Calculations on Y2CS (R3m) (-0.75% biaxial strain in the (11-20) plane) with PET-OMAD-S (machine-learned potential) yield an elastic strain energy of 1.472 meV/atom and a ⟨σ_∥⟩ (tension positive) of -1.713 GPa.